Simulation summary

Compound	System	Method	Remark	Heat of solution relative to bulk Bi [eV]
Bi atom dissolved interstitially in amorphous NbN	atom relaxed after insertion at the largest voids, unweighted mean over sites	RPBE on r2SCAN geometries	not checked against measurements; a learned potential made the glass; the glass settled further at some sites	2.62